monoclinic Ge2BiAsSe2 [Cm, #8], 1/1 superlattice | r2SCAN | average DOS within approximately ±0.4 eV of the Fermi level 0.086 states/eV per atom
monoclinic ZrTiSe4 [P2/m, #10] | TM (remark: doubtful: it includes the strain energy of another functional's geometry) | formation enthalpy -1.27 eV/atom
Ag2BrI, sheet | SCAN (remark: doubtful) | electron affinity 4.29 eV
tetragonal MgHgCd2Se4 [I-4, #82], 1/1 superlattice | rSCAN | conduction-band effective mass 0.11 mₑ
monoclinic LiSeAsS [Pm, #6] | PBEsol | Θ_D (elastic) 292.3 K | median ħω of optical transitions 1.380 eV
tetragonal FeCoNi2 [P4/mmm, #123] | LDA | net magnetic moment μ 1.35 μB/atom
Ta5VAu2 [P-4m2] | rMS-RPBEl | net magnetic moment μ 0.26 μB/atom
monoclinic La2Pd4Sb2AsP [P2_1/m, #11], 2/2 superlattice | OFR2 (remark: doubtful: it includes the strain energy of another functional's geometry) | formation enthalpy -0.99 eV/atom
tetragonal MgCdSe2 [I-42d, #122] | PET-OMat-S+D3(BJ) (machine-learned potential) | formation enthalpy -0.89 eV/atom
monoclinic In2GaAlSb4 [Cm, #8] | r2SCAN (remark: doubtful: the gap is so narrow that the bands may be inverted) | harmonic mean of the directional hole effective masses 0.068 mₑ
orthorhombic Hf2Ti2In2AlGa [Pmm2, #25], 1/1 superlattice | r2SCAN | average DOS within approximately ±0.4 eV of the Fermi level 0.664 states/eV per atom
orthorhombic BaAuSn [Pnma, #62] | PET-MAD-S 1.6 (machine-learned potential) | formation enthalpy -0.77 eV/atom